Calculated properties

monoclinic CsUO$_3$Br (space group P2$_1$/m) / DFT-HSE06 / theoretical lowest direct band-gap energy E$_{dir}$: 3.631 eV
tetragonal HgTa$_2$O$_6$ (space group P4$_2$/mnm), -3% biaxial strain in the (001) plane / DFT-r2SCAN / theoretical lowest direct band-gap energy E$_{dir}$: 2.702 eV
monoclinic YAlCl$_6$ (space group C2), +2% biaxial strain in the (001) plane, other dimensions held / vdW-DF-C09 / theoretical lowest direct band-gap energy E$_{dir}$: 4.342 eV
NaLiSnTeO6 (space group R3) / DFT-HSE06 / theoretical lowest direct band-gap energy E$_{dir}$: 4.771 eV / median energy of optical excitations: 11.62 eV
tetragonal ordered Ga$_{0.2}$Al$_{0.8}$As (space group I-4m2) / DFT-HSE06 / theoretical lowest direct band-gap energy E$_{dir}$: 2.162 eV / orientationally averaged effective hole mass (harmonic average): 0.234 mₑ
trigonal Sr$_3$Mg$_2$Ag$_2$P$_4$ (space group P-3m1) / BLYP / theoretical lowest direct band-gap energy E$_{dir}$: 0.784 eV
monoclinic Ti$_4$PtS$_{10}$ (space group C2/m) / evGW@r2SCAN / theoretical lowest direct band-gap energy E$_{dir}$: 1.369 eV
monoclinic Ba$_2$Sr$_4$N$_3$H$_3$ (space group C2/m) / MS-PBEl / theoretical lowest direct band-gap energy E$_{dir}$: 2.128 eV